r2SCAN meta-GGA predicts that Au1 Ca1 S3 Y1 (Cmcm, #63) has an E_above_hull of 138 meV/atom, a cohesive energy of 4.80 eV atom⁻¹, a density ρ of 5.36 g/cm³ and a formation energy with SOC of -1.715 eV atom⁻¹.